| crystal | system | functional | IAO partial charge of Ba [e] | IAO-based charge of coordinated 1-hydroxyethane-1,1-diphosphonate [e] | average H2O ligand charge (IAO) [e] | highest IAO charge on any H atom [e] |
|---|---|---|---|---|---|---|
| aqueous-phase [Ba(C2H6O7P2)(H2O)7] | tricapped trigonal prismatic, singlet, ligand bound by 2 phosphoryl O, protonated at alcohol O and phosphoryl O ×2; ligand, in any protonation state: 1-hydroxyethane-1,1-diphosphonate | ωB97M-V/SMD//B3LYP-D4 with no outer waters | 1.81 | -1.75 | -0.01 | 0.430 |